Simulation summary

Crystal, Case, Method, Remark, Bond distance R(O–Si) [Å], O(surface)-Al(adsorbate) bond distance [Å]
(101) face of alpha-cristobalite SiO2 carrying 4.9 hydroxyls per square nanometre as single silanols, "surface O atom (bonded to Si, and to Al of the adsorbate; 0.3 Å below the adsorbate-free surface's top heavy atom) beside the adsorbed product of the step O-AlMe2* + H → O-AlMe* + CH4 (earlier: AlMe3 monomer binds at O-H and loses Me as CH4), 0.61 nm⁻² coverage", r2SCAN+rVV10, the product may have lower forms, 1.59, 1.75